Q: What does rev-vdW-DF2 give for AgSnGaF6 (space group P3) (-1.5% biaxial strain in the (0001) plane)?
A: The E_strained − E_unstrained is 2.319 meV atom⁻¹ and the mean in-plane stress σ_∥ (positive = tensile) is -1.512 GPa.

Q: What does MACE-MPA-0 (machine-learned potential) give for HfTi3C2N2 (space group Pmmm) (+1% biaxial strain in the (001) plane, other dimensions held)?
A: The E_strained − E_unstrained is 4.374 meV atom⁻¹ and the mean in-plane stress σ_∥ (positive = tensile) is 6.500 GPa.

Q: What does DFT-PBEsol give for In3B2As5 (space group Imm2) (-1.5% biaxial strain in the (100) plane)?
A: The E_strained − E_unstrained is 5.390 meV atom⁻¹ and the mean in-plane stress σ_∥ (positive = tensile) is -2.672 GPa.

Task: estimate the BEEF-vdW result for Y2Ni4AlSi3 (space group P-4m2) (+1.6% biaxial strain in the (001) plane, other dimensions held).
Answer: E_strained − E_unstrained 6.442 meV atom⁻¹ and mean in-plane stress σ_∥ (positive = tensile) 4.204 GPa

Task: estimate the GFN1-xTB (tight binding) result for ruthenium dioxide (space group P4_2/mnm) (-2% biaxial strain in the (001) plane).
Answer: E_strained − E_unstrained 7.131 meV atom⁻¹ and mean in-plane stress σ_∥ (positive = tensile) -6.437 GPa

Task: estimate the DFT-PBEsol result for BaTiS4 (space group C2/c) (+2% biaxial strain in the (100) plane, other dimensions held).
Answer: E_strained − E_unstrained 5.646 meV atom⁻¹ and mean in-plane stress σ_∥ (positive = tensile) 1.723 GPa

Task: estimate the DFT-PBEsol result for HfTi3O8 (space group Cm) (-2% biaxial strain in the (100) plane).
Answer: E_strained − E_unstrained 8.300 meV atom⁻¹ and mean in-plane stress σ_∥ (positive = tensile) -5.311 GPa

Q: What does MACE-MPA-0 (machine-learned potential) give for Ti4TaAl5 (space group P4/mmm) (+0.8% biaxial strain in the (001) plane)?
A: The E_strained − E_unstrained is 1.175 meV atom⁻¹ and the mean in-plane stress σ_∥ (positive = tensile) is 1.431 GPa.

Q: What does PET-OMAD-S (machine-learned potential) give for zircon-type hafnium silicate (+1.5% uniaxial strain along [110])?
A: The E_strained − E_unstrained is 1.238 meV atom⁻¹ and the uniaxial stress σ (positive in tension) is 2.466 GPa.

Task: estimate the DFT-PBEsol result for BaAl2ZrO6 (space group P2_1/c) (+2.4% biaxial strain in the (001) plane).
Answer: E_strained − E_unstrained 7.918 meV atom⁻¹ and mean in-plane stress σ_∥ (positive = tensile) 3.995 GPa

Q: What does PET-OMAD-S (machine-learned potential) give for CuAlSiTe4 (space group I-4) (-1% biaxial strain in the (001) plane)?
A: The E_strained − E_unstrained is 0.707 meV atom⁻¹ and the mean in-plane stress σ_∥ (positive = tensile) is -0.394 GPa.

Q: What does rMS-RPBEl give for CaPdBN (space group P4/nmm) (+3% biaxial strain in the (110) plane, other dimensions held) (remark: doubtful)?
A: The E_strained − E_unstrained is 21.39 meV atom⁻¹.

Q: What does DFT-PBEsol give for Ag2InSeS2 (space group Cc) (+2% biaxial strain in the (001) plane)?
A: The E_strained − E_unstrained is 4.804 meV atom⁻¹ and the mean in-plane stress σ_∥ (positive = tensile) is 1.697 GPa.

Task: estimate the DFT-r2SCAN result for RuFeP4 (space group P2/m) (+1% biaxial strain in the (001) plane).
Answer: E_strained − E_unstrained 3.784 meV atom⁻¹ and mean in-plane stress σ_∥ (positive = tensile) 4.558 GPa

Task: estimate the CHGNet 0.3.0 (machine-learned potential) result for Ir3Cd7 (space group Im-3m) (-1.5% biaxial strain in the (111) plane, other dimensions held).
Answer: E_strained − E_unstrained 4.886 meV atom⁻¹ and mean in-plane stress σ_∥ (positive = tensile) -2.759 GPa

Task: estimate the DFT-r2SCAN result for α-vanadium pentoxide (+1.5% shear strain between [010] and [001]).
Answer: E_strained − E_unstrained 0.353 meV atom⁻¹ and shearing stress 0.599 GPa